HSE06@PBE run on PbHgBr₄ (lead mercury bromide), isolated sheet, constrained to the CdHgBr₄ lattice finished: calculated energy band gap = 2.71 eV